Relaxed structures from a DFT study of N on P's site at the P core of the 30° Shockley partial in BP (F-43m)

They can include metastable forms and reference structures, such as a clean host or a free molecule. Learned potentials proposed many of the starting structures, and made any amorphous part.

The defect in the dipole's cell (B288NP287), relaxed in r2SCAN:
576
Lattice="17.1489 -15.7539 0.7958 16.2748 15.7539 -0.6512 0 0 12.8304" pbc="T T T"
P 10.005 7.537 -0.247
B 11.877 8.187 -0.155
B 22.982 8.226 -0.216
P 13.768 4.906 -0.102
P 19.336 4.916 -0.084
B 15.623 5.561 -0.082
B 21.173 5.581 -0.127
P 15.609 7.525 -0.095
P 21.157 7.538 -0.138
B 17.463 8.179 -0.09
P 17.469 10.139 -0.069
P 11.895 10.164 -0.136
B 13.771 10.806 -0.076
B 19.317 10.789 -0.09
P 19.389 12.74 -0.077
P 17.542 2.291 -0.014
B 13.813 2.941 -0.049
B 19.377 2.953 -0.04
P 13.82 12.773 -0.012
B 15.695 13.428 0.011
P 10.317 -0.372 0.135
P 15.787 -0.333 0.084
B 12.113 0.309 0.07
B 17.618 0.326 0.065
B 10.319 -2.343 0.216
B 21.468 -2.279 0.212
P 6.706 -5.571 0.449
P 23.419 -5.549 0.361
B 8.577 -5.03 0.382
B 25.29 -4.864 0.45
P 8.515 -3.129 0.354
P 25.294 -2.86 0.408
B 5.011 -2.443 0.382
B 27.213 -2.252 0.729
P 4.971 -0.398 0.669
B 3.188 0.305 0.78
P 32.969 -0.339 0.925
B 31.153 0.335 0.969
P 3.372 2.292 0.956
B 5.264 2.949 1.034
P 27.369 -0.281 1.09
P 5.305 4.92 1.104
B 27.6 3.025 1.228
P 27.619 4.967 1.256
B 7.187 5.549 1.256
B 9.07 8.211 1.324
P 9.14 2.236 1.429
P 25.768 2.399 1.411
P 10.96 4.899 1.423
B 23.929 5.624 1.367
P 23.916 7.571 1.37
B 10.998 2.926 1.489
B 22.14 2.972 1.504
P 16.559 4.906 1.531
P 22.104 4.933 1.464
B 12.824 5.56 1.482
B 18.405 5.563 1.521
P 12.814 7.532 1.465
P 18.387 7.522 1.509
B 14.679 8.182 1.505
B 20.232 8.177 1.48
P 20.233 10.13 1.496
P 14.693 10.15 1.528
B 16.557 10.8 1.544
P 7.67 -0.558 1.597
B 20.404 0.335 1.642
P 14.758 2.286 1.58
P 20.316 2.3 1.564
B 16.603 2.943 1.577
P 16.616 12.765 1.591
B 18.489 13.423 1.578
B 16.827 -12.774 1.746
P 13.015 -0.344 1.708
P 18.572 -0.328 1.672
P 24.076 -0.273 1.668
B 9.375 0.286 1.709
B 14.848 0.322 1.678
P 14.97 -13.434 1.753
P 16.869 -10.809 1.805
B 18.73 -10.159 1.823
P 18.745 -8.189 1.847
B 15.034 -7.53 1.842
P 15.018 -5.57 1.831
B 16.863 -4.914 1.821
P 11.257 -2.98 1.833
P 16.818 -2.951 1.774
B 13.09 -2.307 1.778
B 18.662 -2.293 1.772
B 13.186 -10.139 1.853
P 13.189 -8.185 1.87
B 20.608 -7.537 1.889
P 20.601 -5.565 1.872
B 11.313 -4.938 1.883
B 22.462 -4.901 1.93
P 22.43 -2.927 1.864
B 24.284 -2.231 1.923
P 24.353 -8.212 2.03
B 9.495 -7.561 1.967
P 9.488 -5.622 1.975
B 7.65 -2.45 1.97
B 25.763 0.539 1.987
P 26.234 -5.55 2.097
B 5.803 -4.983 2.097
P 5.819 -3.05 2.072
B 28.118 -4.921 2.253
P 28.157 -2.948 2.321
B 6.026 0.273 2.269
B 30.061 -2.313 2.395
P 2.277 -0.348 2.37
B 0.458 0.327 2.416
P 30.247 -0.334 2.559
B 28.468 0.339 2.636
P 6.213 2.247 2.624
P 28.514 2.334 2.776
B 8.129 2.862 2.941
P 8.131 4.867 2.904
B 26.698 5.619 2.882
B 24.838 3.122 2.975
P 24.837 5.025 2.969
B 10.004 5.547 2.993
P 10.005 7.538 2.962
B 22.999 8.186 3.012
P 11.957 2.274 3.14
P 23.055 2.338 3.113
P 13.767 4.906 3.106
P 19.338 4.91 3.124
B 15.622 5.56 3.126
B 21.177 5.573 3.081
P 15.608 7.525 3.113
P 21.158 7.527 3.072
B 11.878 8.19 3.054
B 17.463 8.178 3.117
P 17.474 10.142 3.138
P 11.894 10.168 3.075
B 13.771 10.808 3.135
B 19.327 10.793 3.119
B 23.09 0.357 3.218
P 17.547 2.289 3.192
B 13.809 2.94 3.161
B 19.382 2.949 3.167
P 13.822 12.776 3.197
P 19.367 12.756 3.166
B 15.702 13.43 3.219
P 17.731 -13.442 3.338
P 15.802 -0.333 3.287
P 21.302 -0.315 3.281
B 12.061 0.312 3.301
B 17.635 0.325 3.268
B 14.075 -12.761 3.384
B 19.604 -12.785 3.361
P 14.102 -10.8 3.437
P 19.652 -10.816 3.427
B 15.951 -10.149 3.42
P 15.96 -8.186 3.442
B 17.813 -7.533 3.447
P 17.8 -5.568 3.435
B 14.086 -4.919 3.434
P 14.037 -2.959 3.387
P 19.609 -2.948 3.402
B 15.874 -2.297 3.364
B 21.456 -2.279 3.423
P 10.226 -0.376 3.371
B 21.525 -10.168 3.49
P 10.424 -8.2 3.546
P 21.545 -8.192 3.51
B 12.263 -7.535 3.485
P 12.249 -5.581 3.476
B 19.653 -4.914 3.456
B 10.344 -2.332 3.451
B 23.416 -7.539 3.6
P 23.421 -5.55 3.568
B 8.554 -4.965 3.593
P 8.537 -3.008 3.592
P 25.307 -2.872 3.609
P 6.717 -5.622 3.679
B 25.295 -4.87 3.655
B 4.938 -2.35 3.754
B 27.239 -2.264 3.92
P 5.078 -0.377 3.882
B 25.8 0.536 3.875
B 3.252 0.319 3.965
P 27.479 -0.295 4.189
P 32.951 -0.337 4.155
B 31.129 0.334 4.203
P 3.378 2.299 4.157
B 5.272 2.935 4.227
P 5.31 4.913 4.304
B 27.615 3.031 4.407
P 25.791 2.396 4.476
P 27.623 4.97 4.457
B 7.19 5.547 4.461
B 9.07 8.212 4.532
P 9.116 2.228 4.647
P 10.956 4.894 4.633
B 23.932 5.614 4.607
P 23.922 7.552 4.605
B 10.987 2.919 4.699
B 22.135 2.971 4.723
P 16.559 4.906 4.738
P 22.102 4.93 4.682
B 12.821 5.557 4.69
B 18.405 5.561 4.727
P 12.814 7.529 4.672
P 18.386 7.521 4.717
B 14.679 8.18 4.713
B 20.23 8.173 4.689
P 14.695 10.148 4.735
P 20.23 10.126 4.708
P 24.18 -0.266 4.764
P 14.763 2.287 4.785
P 20.311 2.298 4.781
B 16.605 2.944 4.784
B 16.558 10.8 4.752
P 16.607 12.765 4.808
B 18.465 13.423 4.8
P 13.038 -0.343 4.899
P 18.561 -0.329 4.897
B 14.861 0.323 4.874
B 20.386 0.333 4.872
P 14.964 -13.434 4.967
B 16.823 -12.773 4.958
P 16.867 -10.808 5.015
B 18.728 -10.156 5.032
P 15.017 -5.569 5.04
B 16.861 -4.915 5.03
P 11.288 -2.982 5.045
P 16.813 -2.952 4.984
B 13.11 -2.307 4.988
B 18.657 -2.294 4.983
B 9.272 0.277 4.983
B 13.188 -10.136 5.058
P 13.189 -8.183 5.078
P 18.745 -8.187 5.055
B 15.034 -7.529 5.051
B 20.609 -7.534 5.097
P 20.603 -5.561 5.079
B 11.319 -4.94 5.087
B 22.467 -4.896 5.136
P 22.44 -2.919 5.067
B 24.307 -2.224 5.113
P 24.354 -8.213 5.237
B 9.497 -7.565 5.165
P 9.492 -5.627 5.163
P 26.232 -5.548 5.307
B 5.794 -4.985 5.308
B 7.623 -2.434 5.261
P 5.801 -3.046 5.353
B 28.114 -4.916 5.465
P 28.152 -2.938 5.538
B 30.055 -2.308 5.611
P 2.302 -0.345 5.561
B 0.484 0.33 5.609
B 5.912 0.305 5.555
P 7.613 -0.543 5.664
P 30.165 -0.323 5.795
B 28.319 0.361 5.874
P 6.189 2.265 5.851
P 28.47 2.339 5.989
P 8.127 4.871 6.114
B 26.703 5.609 6.09
B 8.119 2.873 6.154
B 24.899 2.97 6.179
P 24.869 4.944 6.179
B 10.003 5.547 6.201
P 10.006 7.537 6.169
B 22.993 8.194 6.22
P 11.967 2.275 6.344
P 23.08 2.318 6.315
P 13.769 4.908 6.313
P 19.334 4.911 6.333
B 15.624 5.561 6.334
B 21.171 5.575 6.291
P 15.609 7.525 6.322
P 21.155 7.528 6.282
B 11.879 8.188 6.26
B 17.463 8.177 6.326
P 17.471 10.14 6.348
P 11.897 10.165 6.28
B 13.774 10.807 6.34
B 19.322 10.791 6.332
B 23.224 0.362 6.4
P 17.541 2.289 6.401
B 13.815 2.943 6.367
B 19.376 2.951 6.376
P 13.829 12.774 6.407
P 19.353 12.752 6.387
B 15.711 13.43 6.435
P 17.738 -13.44 6.542
P 15.786 -0.334 6.5
P 21.374 -0.316 6.469
B 12.123 0.312 6.489
B 17.617 0.324 6.481
B 14.054 -12.768 6.595
B 19.609 -12.781 6.567
P 14.094 -10.804 6.646
P 19.655 -10.815 6.633
B 15.947 -10.152 6.628
P 17.801 -5.568 6.642
B 14.083 -4.919 6.645
P 14.035 -2.959 6.603
P 19.614 -2.945 6.607
B 15.872 -2.297 6.578
B 21.467 -2.279 6.627
P 10.331 -0.37 6.559
B 21.528 -10.174 6.695
P 15.959 -8.187 6.65
P 21.547 -8.195 6.716
B 12.261 -7.537 6.695
B 17.813 -7.534 6.655
P 12.245 -5.582 6.687
B 19.655 -4.912 6.663
B 10.362 -2.346 6.655
P 10.419 -8.198 6.756
B 23.417 -7.54 6.807
P 23.419 -5.549 6.776
B 8.578 -5.029 6.792
P 8.578 -3.12 6.787
P 25.295 -2.859 6.822
P 6.719 -5.627 6.884
B 25.29 -4.864 6.865
B 4.908 -2.348 7.022
B 27.215 -2.252 7.144
P 4.959 -0.359 7.131
B 3.18 0.33 7.206
P 32.975 -0.337 7.344
B 31.157 0.334 7.386
P 3.365 2.306 7.374
P 27.369 -0.281 7.505
B 5.265 2.942 7.451
P 5.306 4.916 7.519
B 27.601 3.025 7.644
P 27.619 4.966 7.673
B 7.187 5.548 7.672
B 9.069 8.21 7.739
P 9.14 2.235 7.846
P 25.768 2.399 7.827
P 10.96 4.899 7.839
B 23.929 5.623 7.796
P 23.917 7.57 7.805
B 10.998 2.926 7.905
B 22.14 2.972 7.921
P 16.559 4.907 7.947
P 22.104 4.933 7.883
B 12.824 5.56 7.898
B 18.405 5.563 7.937
P 12.815 7.532 7.881
P 18.388 7.523 7.926
B 14.68 8.182 7.922
B 20.233 8.178 7.898
P 20.235 10.131 7.917
P 14.694 10.151 7.945
P 7.674 -0.553 8.012
P 14.759 2.286 7.996
P 20.316 2.3 7.981
B 16.603 2.944 7.994
B 16.558 10.801 7.964
P 16.62 12.765 8.033
B 18.497 13.424 8.034
P 13.019 -0.345 8.128
P 18.572 -0.328 8.088
P 24.075 -0.273 8.083
B 9.38 0.286 8.129
B 14.85 0.322 8.096
B 20.403 0.335 8.058
P 14.971 -13.434 8.169
B 16.828 -12.774 8.162
P 16.869 -10.809 8.221
B 18.73 -10.158 8.24
P 15.018 -5.57 8.247
B 16.863 -4.914 8.237
P 16.818 -2.951 8.191
B 13.097 -2.307 8.208
B 18.662 -2.293 8.188
B 13.186 -10.139 8.269
P 13.189 -8.185 8.287
P 18.745 -8.189 8.263
B 15.034 -7.53 8.258
B 20.608 -7.537 8.304
P 20.601 -5.565 8.287
B 11.315 -4.939 8.302
B 22.462 -4.901 8.345
P 11.267 -2.982 8.271
P 22.43 -2.927 8.279
B 24.284 -2.231 8.337
P 24.353 -8.212 8.445
B 9.495 -7.559 8.385
P 9.488 -5.62 8.39
B 7.65 -2.449 8.376
B 25.763 0.539 8.402
P 26.234 -5.55 8.512
B 5.804 -4.981 8.51
P 5.823 -3.047 8.598
B 28.118 -4.921 8.668
P 28.158 -2.948 8.735
B 6.029 0.269 8.711
B 30.062 -2.313 8.81
P 2.281 -0.347 8.796
B 0.46 0.327 8.838
P 30.247 -0.334 8.974
P 6.21 2.243 9.049
B 28.468 0.338 9.051
P 28.515 2.333 9.192
P 8.13 4.864 9.32
B 26.698 5.619 9.298
B 8.125 2.858 9.358
B 24.838 3.12 9.394
P 24.838 5.022 9.39
B 10.002 5.544 9.408
P 10.004 7.536 9.377
B 22.99 8.217 9.447
P 23.056 2.337 9.529
P 13.766 4.905 9.522
P 19.341 4.915 9.54
B 15.622 5.561 9.542
B 21.179 5.579 9.499
P 15.609 7.525 9.529
P 21.16 7.538 9.491
B 11.876 8.188 9.469
B 17.464 8.18 9.533
P 11.892 10.167 9.49
B 19.323 10.794 9.54
B 23.09 0.357 9.634
P 11.954 2.271 9.557
P 17.548 2.291 9.608
B 13.808 2.939 9.577
B 19.383 2.952 9.583
P 17.473 10.141 9.555
B 13.768 10.807 9.55
P 19.41 12.745 9.629
P 13.815 12.775 9.615
B 15.689 13.429 9.641
P 15.804 -0.332 9.704
P 21.303 -0.315 9.697
B 12.059 0.309 9.719
B 17.636 0.327 9.684
P 17.731 -13.442 9.755
B 14.076 -12.762 9.8
B 19.605 -12.784 9.783
P 19.652 -10.816 9.846
B 15.952 -10.149 9.835
P 14.042 -2.959 9.809
P 19.61 -2.949 9.817
B 15.878 -2.296 9.783
B 21.457 -2.279 9.838
P 10.221 -0.381 9.791
P 14.102 -10.801 9.852
B 21.525 -10.169 9.905
P 15.961 -8.186 9.858
P 21.545 -8.192 9.924
B 12.264 -7.535 9.902
B 17.814 -7.534 9.863
P 12.249 -5.582 9.893
P 17.8 -5.569 9.85
B 14.086 -4.919 9.851
B 19.653 -4.914 9.871
B 10.314 -2.333 9.886
P 10.425 -8.198 9.963
B 23.416 -7.539 10.015
P 23.421 -5.55 9.983
B 8.55 -4.958 10.003
P 8.479 -3.007 10.028
P 25.306 -2.872 10.024
P 6.706 -5.567 10.115
B 25.295 -4.87 10.069
B 27.237 -2.264 10.334
P 5.106 -0.414 10.347
B 25.8 0.534 10.289
B 5.062 -2.446 10.424
B 3.267 0.296 10.389
P 27.479 -0.296 10.603
P 32.947 -0.339 10.571
B 31.127 0.334 10.619
P 3.386 2.287 10.574
B 5.273 2.94 10.646
P 5.309 4.916 10.719
B 27.615 3.031 10.822
P 25.792 2.393 10.892
P 27.624 4.97 10.872
B 7.189 5.548 10.876
B 9.069 8.212 10.948
P 10.95 4.888 11.048
B 23.93 5.62 11.023
P 23.919 7.562 11.02
P 9.101 2.21 11.063
B 10.978 2.907 11.115
B 22.136 2.973 11.138
P 22.103 4.933 11.098
B 12.818 5.552 11.105
B 18.413 5.574 11.142
P 12.811 7.526 11.088
P 18.399 7.542 11.132
B 14.676 8.177 11.128
B 20.255 8.209 11.103
P 20.257 10.186 11.124
P 24.181 -0.267 11.179
P 14.764 2.289 11.2
P 20.312 2.3 11.196
B 16.608 2.948 11.199
P 16.564 4.914 11.153
P 14.691 10.145 11.15
B 16.552 10.796 11.167
P 16.596 12.76 11.223
B 18.451 13.414 11.212
P 13.036 -0.342 11.315
P 18.563 -0.329 11.312
B 14.861 0.324 11.289
B 20.387 0.334 11.288
P 14.964 -13.435 11.383
B 16.824 -12.774 11.375
P 16.867 -10.809 11.431
B 18.729 -10.157 11.449
B 16.862 -4.914 11.446
P 16.817 -2.951 11.4
B 13.103 -2.306 11.404
B 18.66 -2.293 11.399
B 9.248 0.245 11.396
B 13.189 -10.137 11.473
P 13.19 -8.184 11.494
P 18.746 -8.188 11.472
B 15.035 -7.529 11.466
B 20.609 -7.534 11.512
P 15.018 -5.57 11.456
P 20.603 -5.561 11.494
B 11.315 -4.939 11.502
P 11.276 -2.981 11.46
P 22.441 -2.919 11.483
B 24.307 -2.224 11.528
B 9.495 -7.56 11.579
P 9.487 -5.621 11.577
B 22.468 -4.896 11.551
P 24.353 -8.212 11.652
P 26.231 -5.548 11.722
B 5.798 -4.73 11.732
B 7.366 -2.519 11.705
N 5.813 -3.041 11.762
B 28.112 -4.916 11.88
P 28.148 -2.938 11.952
B 30.046 -2.308 12.025
P 2.294 -0.355 11.974
B 0.48 0.328 12.023
B 5.918 0.338 11.976
P 7.567 -0.589 12.085
P 30.161 -0.324 12.209
B 28.317 0.362 12.289
P 6.191 2.28 12.27
P 28.47 2.339 12.404
P 8.128 4.872 12.529
B 26.703 5.609 12.503
B 8.118 2.875 12.569
B 24.9 2.968 12.592
P 24.87 4.942 12.589
B 10.002 5.547 12.616
P 23.081 2.318 12.73
B 23.225 0.361 12.815
P 11.963 2.273 12.758
P 21.375 -0.316 12.884
P 17.739 -13.443 12.957
B 14.054 -12.768 13.01
B 19.613 -12.791 12.982
P 19.656 -10.82 13.049
B 15.947 -10.152 13.044
P 14.036 -2.958 13.014
P 19.616 -2.945 13.023
B 15.872 -2.297 12.991
P 14.094 -10.804 13.061
B 21.527 -10.172 13.11
P 15.959 -8.187 13.065
P 21.546 -8.194 13.131
B 12.261 -7.537 13.109
B 17.813 -7.533 13.07
P 12.244 -5.582 13.1
P 17.802 -5.567 13.057
B 14.082 -4.919 13.059
B 19.656 -4.912 13.078
P 10.419 -8.197 13.169
B 23.416 -7.54 13.222
